cubic Fr2NaCeBr6 (Fm-3m) by r2SCAN+U => net magnetization 0.030 T
cubic Cs2TlMoCl6 (Fm-3m) by r2SCAN+U+rVV10 => molybdenum 4d band centre (filled states only, valence band top at zero) -2.33 eV, chlorine 3p occupation number per atom 5.5, chlorine 3p band centre (filled states only, valence band top at zero) -2.05 eV
orthorhombic TlCeCuSe3 (Cmcm) by r2SCAN + spin-orbit coupling => valence-band spin-splitting energy 0.00 meV, spin-splitting parameter α of the valence band 0.00 eV Å, spin splitting ΔCB 0.00 meV, k-linear conduction-band spin-splitting coefficient 0.00 eV Å
monoclinic Tl2MnPuCl8 (P2/m) by r2SCAN+U+rVV10 => formation enthalpy -1.60 eV atom⁻¹
tetragonal MgCdGe2P4 (I-4) by DFT-r2SCAN => E above hull 0.0 meV/atom, cohesive energy (E_coh) 3.30 eV atom⁻¹, ρ 3.79 g/cc
monoclinic Sc4Ga2O (P21/m) by DFT-r2SCAN => scandium 3d occupation number per atom 1.6, centre of gravity of the occupied Sc 3d states with respect to the Fermi energy -1.95 eV, gallium 4s occupation number per atom 1.3, centre of gravity of the occupied Ga 4s states with respect to the Fermi energy -6.17 eV, gallium 4p occupation number per atom 2.8, centre of gravity of the occupied Ga 4p states with respect to the Fermi energy -1.54 eV
trigonal Ag6Mo2O7ClF3 (P3m1) by r2SCAN shifted to the HSE06 gap => long-wavelength index of refraction 2.13, ε∞ 4.55, refractive index at 589 nm 2.22, birefringence in the long-wavelength limit 0.057, birefringence Δn at 589 nm 0.072, Abbe number Vd 16
tetragonal RhPdZn6 (P4/mmm) by DFT-r2SCAN => rhodium 4d occupation number per atom 8.9, centre of gravity of the occupied Rh 4d states with respect to the Fermi energy -2.51 eV, palladium 4d occupation number per atom 9.6, centre of gravity of the occupied Pd 4d states with respect to the Fermi energy -3.63 eV, zinc 3d occupation number per atom 10, centre of gravity of the occupied Zn 3d states with respect to the Fermi energy -7.78 eV
orthorhombic Bi2OS2 (Ibam) by r2SCAN+rVV10 => bismuth 6s occupation number per atom 1.9, bismuth 6s band centre (filled states only, valence band top at zero) -9.43 eV, bismuth 6p occupation number per atom 1.7, bismuth 6p band centre (filled states only, valence band top at zero) -3.49 eV, oxygen 2p occupation number per atom 4.9, oxygen 2p band centre (filled states only, valence band top at zero) -3.25 eV
Pb2AuNpO8 (C2/m) by DFT-r2SCAN => average QTAIM charge of Pb 2.00 e, average QTAIM charge of Au 1.20 e, average QTAIM charge of Np 2.85 e, average QTAIM charge of O -1.01 e
NdRu2Ge2 (I4/mmm), 99Ru Mössbauer spectrum by DFT-r2SCAN => isomer shift at Ru nuclei with respect to a metallic Ru absorber -0.46 mm/s, Ru quadrupole interaction eQV_zz 0.33 mm/s, Vzz(Ru) 4.28 ×10²¹ V/m², quadrupole asymmetry parameter for ruthenium 0.00
monoclinic FeCo4 (C2/m) by DFT-r2SCAN => bandwidth of hyperbolic dispersion 0.00 eV, mean interband ε″ (800–2500 nm) 19